{"formula": "Cd2TeSe", "sg": "P-4m2", "xc": "DFT-r2SCAN", "hole effective mass (harmonic mean over directions) [m0]": 0.212, "maximum phonon frequency at Γ (simulation cell) [1/cm]": 169.8, "mixing energy relative to CdSe and CdTe in the F-43m structure [meV/atom]": 14.74}
{"formula": "YPSe4", "sg": "P-1", "xc": "r²SCAN+D3(BJ)-ATM", "remark": "doubtful", "hole effective mass (harmonic mean over directions) [m0]": 1.154}
{"formula": "LiCuAg2Cl4", "sg": "I-42m", "xc": "DFT-r2SCAN", "remark": "doubtful", "hole effective mass (harmonic mean over directions) [m0]": 3.183}
{"formula": "ordered Bi2S0.5Se2.5", "sg": "Cm", "xc": "PBEsol+D3(BJ)", "hole effective mass (harmonic mean over directions) [m0]": 0.459}
{"formula": "K2Li3AgV2O8", "sg": "P-4", "xc": "LAK", "remark": "doubtful", "hole effective mass (harmonic mean over directions) [m0]": 5.741}
{"formula": "As4O2Se3S", "sg": "Cm", "xc": "rev-vdW-DF2", "hole effective mass (harmonic mean over directions) [m0]": 0.654}
{"formula": "SrAl2S2Se2", "sg": "Cccm", "xc": "DFT-r2SCAN", "hole effective mass (harmonic mean over directions) [m0]": 0.785, "Hill shear modulus [GPa]": 22.92, "modulus of elasticity (Hill average) [GPa]": 57.06, "Poisson's ratio (Voigt–Reuss–Hill average)": 0.245, "longitudinal acoustic velocity (polycrystalline average) [km/s]": 4.473, "S-wave velocity of the polycrystalline material [km/s]": 2.601}
{"formula": "CaZnAsH", "sg": "R-3m", "xc": "DFT-r2SCAN", "hole effective mass (harmonic mean over directions) [m0]": 0.243}
{"formula": "Ba2Hf2ZrO8", "sg": "C2/m", "xc": "DFT-PBEsol", "remark": "doubtful", "hole effective mass (harmonic mean over directions) [m0]": 3.073}
{"formula": "ScNbO4", "sg": "C2/c", "xc": "DFT-r2SCAN", "remark": "doubtful", "hole effective mass (harmonic mean over directions) [m0]": 2.538}
{"formula": "Sr2AlGeAs", "sg": "P21/m", "xc": "OFR2", "remark": "doubtful: the gap is so narrow that the bands may be inverted", "hole effective mass (harmonic mean over directions) [m0]": 0.198}
{"formula": "LiMgH3", "sg": "R-3", "xc": "DFT-PBEsol", "remark": "doubtful", "hole effective mass (harmonic mean over directions) [m0]": 1.046}
{"formula": "Sc2AlN3", "sg": "P21/m", "xc": "DFT-PBEsol", "hole effective mass (harmonic mean over directions) [m0]": 0.428, "Hill shear modulus [GPa]": 155.6, "modulus of elasticity (Hill average) [GPa]": 378.5, "Poisson's ratio (Voigt–Reuss–Hill average)": 0.216, "longitudinal acoustic velocity (polycrystalline average) [km/s]": 10.00}
{"formula": "Ca2Zr3O8", "sg": "C2/m", "xc": "DFT-r2SCAN", "remark": "doubtful", "hole effective mass (harmonic mean over directions) [m0]": 2.018}
{"formula": "AlIn4GaP4As2", "sg": "Cm", "xc": "DFT-r2SCAN", "hole effective mass (harmonic mean over directions) [m0]": 0.176, "mixing energy relative to In5GaP4As2 and Al5GaP4As2 in the Cm structure [meV/atom]": 17.57}
{"formula": "K4CdBi2", "sg": "R-3m", "xc": "DFT-PBEsol", "remark": "doubtful", "hole effective mass (harmonic mean over directions) [m0]": 1.252}